At the r²SCAN with half a core hole level, an O atom (neighbours Ga at 1.83 Å (which has 4 O), In at 2.10 Å (5 O), In at 2.26 Å (5 O)) in amorphous In-Ga oxide (In:Ga = 1:2) (defect-free, quenched sample 4, 1 eV broadening, energy scale calibrated to ZnO's measured peak) (remark: not checked against measurements; a learned potential made the glass) shows a maximum cross-section σ_max of the 1st of 3 O K-edge absorption peaks of 1.28 Mb, an O K-edge absorption cross section at the 2nd of 3 peaks of 1.28 Mb and an O K-edge XAS peak height (absolute cross section, 3rd of 3 peaks) of 0.50 Mb.